Calculated properties

## rhombohedral As3Cd4K [R-3m], neutral As-on-Cd antisite (As_Cd) (4-fold site), supercell of 32 atoms
r2SCAN results
D(E) averaged from about 0.4 eV below to about 0.4 eV above EF: 0.119 states/eV per atom

## monoclinic CGeSi2 [C2/m], (0 1 0)-oriented surface, film thickness 3.5 Å
PBEsol results
mean nearest-neighbour (NN) spacing: 1.895 Å
extent of the slab's atomic coordinates along the surface normal: 2.712 Å
smallest interatomic separation: 1.385 Å

## cubic Cs3FO4S [P-43m], neutral H interstitial defect (H_i), 36-atom supercell, referenced to the pure elements
HSE06 results
remark: doubtful: it includes the strain energy of another functional's geometry
formation energy E_f: 2.62 eV

## monoclinic NbNiO4 [C2/m], (1 0 0)-oriented surface, film thickness 11.4 Å
HSE03 results
D(E) averaged from about 0.2 eV below to about 0.2 eV above EF: 0.103 states/eV per atom
spin polarization P close to the Fermi level: 96.91 %
maximum local spin moment: 1.466 Bohr magnetons

## cubic LiNbOsSn [F-43m], (1 1 0)-oriented surface, film thickness 6.7 Å
r2SCAN results
vacuum work function: 3.95 eV

## tetragonal CaGePRh2 [I4mm], neutral P-on-Ge antisite (P_Ge), 25-atom supercell, referenced to the pure elements
PBEsol results
formation energy E_f: -0.31 eV

## rhombohedral Cr2GaC (chromium gallium carbide) [R-3m]
PBEsol results
D(E) averaged from about 0.4 eV below to about 0.4 eV above EF: 0.913 states/eV per atom
spin polarization P close to the Fermi level: 1.64 %
maximum local spin moment: 0.660 Bohr magnetons

## InSiS3 [P-31m], Sb substituting for Si, 1 in 6
LDA results
remark: doubtful: the moment doesn't fit the electron count, so bands are partly filled on this k-mesh
calculated largest Eg near the Fermi energy: 0.560 eV
calculated gap between the highest occupied and lowest unoccupied levels: 0.000 eV

## monoclinic AsNb3P3Ta [Cm], Sb incorporated on the P sublattice (Sb_P) (site 5 of 6), 1 of 12 replaced
LDA results
remark: doubtful: it includes the strain energy of another functional's geometry
substitutional energy: 2.75 eV

## AlB2-type yttrium disilicide
HSE06 results
D(E) averaged from about 0.4 eV below to about 0.4 eV above EF: 0.468 states/eV per atom

## Pb6SnS7 [Immm], neutral Pb vacancy (site 3 of 3), 28-atom cell, from the pure elements
r2SCAN results
formation energy E_f: 1.72 eV

## TiMo3 [Cmmm], neutral Ti-on-Mo antisite (next to 6 Mo and 2 Ti), 36-atom cell, Mo-rich
vdW-DF3-opt2 results
remark: doubtful: it includes the strain energy of another functional's geometry
formation energy E_f: 0.10 eV